First-principles data

formula  case  method  remark  d(O–C) at the transition state for the bond being cleaved [Å]  transition-state imaginary-mode wavenumber with immobile slab atoms, sign dropped [1/cm]  q_ads(TS), net Bader charge [e]  ZPVE correction to the forward barrier height [eV]
elementary step COOH* + * → COH* + O* on Ni(111)  -  rev-vdW-DF2  -  1.79  506  -0.82  -0.09
elementary step COOH* + * → COH* + O* on Pt(111)  -  rev-vdW-DF2  -  1.94  475  -0.51  -0.09
elementary step CF3C(O)CO* + * → CC(CF3)O* + O* on Rh(211)  -  rev-vdW-DF2  -  1.90  415  -1.31  -0.05
bond-breaking step HCOOH* → CHOH* + O* on oxygen-precovered molybdenum (110), 10.7 O nm⁻²  supercell area of 1.12 nm²  rev-vdW-DF2  the layer has a lower arrangement that the search missed; the barrier may be far too high, as the path may not begin at the reactant's lowest pose; counts from the reactant's rearranged layer; the top may be too high, as its layer is in a higher form than the reactant's  1.71  202  -0.78  -0.04
elementary step HCOOH* + * → CHOH* + O* on Ru(10-15)  -  rev-vdW-DF2  -  1.87  390  -0.71  -0.04
dissociation of adsorbed CO2 into CO* and O* on Si-terminated t-MoSi2(112) (tetragonal)  -  rev-vdW-DF2  -  2.08  244  -1.56  -0.05